First-principles data

| crystal | symmetry | functional | formation energy [eV/atom] |
|---|---|---|---|
| Ca2ZnAsN | Imma, no. 74 | HSE06 hybrid DFT | -0.85 |